Computed values

transition-state theory with Eckart tunneling on r2SCAN-D4//ωB97X-D3(BJ) gives the gas-phase reaction Ru(C2H5)Cp(CO)2 + Si(CH3)(OSiH3)3 → Ru(C2H5)(CH3)(CO)2 + Si(OSiH3)3(cyclo[CHCHCHCHCH]) (second reactant: a molecular model of a methyl; surface modeled: a low-k organosilicate) (remark: not checked against measurements; another of the model's groups binds in the highest saddle, which may lie too low; part of the path wasn't followed, so the barrier may be higher) a log₁₀ of the rate coefficient in cm³ molecule⁻¹ s⁻¹ at 100 °C in the high-pressure limit of -53.8, a log₁₀ of the rate coefficient in cm³ molecule⁻¹ s⁻¹ at 200 °C in the high-pressure limit of -46.1, a log₁₀ of the rate coefficient in cm³ molecule⁻¹ s⁻¹ at 300 °C in the high-pressure limit of -41.0 and a log₁₀ of the rate coefficient in cm³ molecule⁻¹ s⁻¹ at 400 °C in the high-pressure limit of -37.4. transition-state theory with Eckart tunneling on PBE0-D3(BJ)//ωB97X-D3(BJ) predicts that SiCl(CH$_{3}$)$_{3}$ + HBr → SiBrCl(CH$_{3}$)$_{2}$ + CH$_{4}$ (gas-phase protonolysis) (remark: the same calculation in ωB97M-V missed its lab check on rates) has a log₁₀ of the rate coefficient in cm³ molecule⁻¹ s⁻¹ at 100 °C in the high-pressure limit of -31.9, a log₁₀ of the rate coefficient in cm³ molecule⁻¹ s⁻¹ at 200 °C in the high-pressure limit of -28.0, a log₁₀ of the rate coefficient in cm³ molecule⁻¹ s⁻¹ at 300 °C in the high-pressure limit of -25.4 and a log₁₀ of the rate coefficient in cm³ molecule⁻¹ s⁻¹ at 400 °C in the high-pressure limit of -23.6. transition-state theory with Eckart tunneling on PBE0-D3(BJ)//ωB97X-D3(BJ) gives the Rh(Me-amd)(CO) + CH$_{3}$CH$_{2}$I → Rh(Me-amd)(C$_{2}$H$_{5}$)I(CO) oxidative addition in the gas phase (Me-amd: N,N'-dimethylacetamidinate) (remark: the same calculation in ωB97M-V missed its lab check on rates; overstated, as the saddle lies below the reactants; may be far slower at low pressure; backside and radical paths weren't searched) a log₁₀ of the rate coefficient in cm³ molecule⁻¹ s⁻¹ at 100 °C in the high-pressure limit of -10.0, a log₁₀ of the rate coefficient in cm³ molecule⁻¹ s⁻¹ at 200 °C in the high-pressure limit of -11.1, a log₁₀ of the rate coefficient in cm³ molecule⁻¹ s⁻¹ at 300 °C in the high-pressure limit of -12.0 and a log₁₀ of the rate coefficient in cm³ molecule⁻¹ s⁻¹ at 400 °C in the high-pressure limit of -12.5. transition-state theory with Eckart tunneling on PW6B95-D3(BJ)//ωB97X-D3(BJ) predicts that the gas-phase protolysis Ni(Me-amd)2 + HCOOH → Ni(Me-amd)(HCOO) + HMe-amd (HMe-amd: N,N'-dimethylacetamidine, Me-amd: N,N'-dimethylacetamidinate) (remark: the same calculation in ωB97M-V missed its lab check on rates; spin-contaminated; overstated, as the saddle lies below the reactants) has a log₁₀ of the rate coefficient in cm³ molecule⁻¹ s⁻¹ at 100 °C in the high-pressure limit of -10.5, a log₁₀ of the rate coefficient in cm³ molecule⁻¹ s⁻¹ at 200 °C in the high-pressure limit of -11.4, a log₁₀ of the rate coefficient in cm³ molecule⁻¹ s⁻¹ at 300 °C in the high-pressure limit of -11.9 and a log₁₀ of the rate coefficient in cm³ molecule⁻¹ s⁻¹ at 400 °C in the high-pressure limit of -12.3.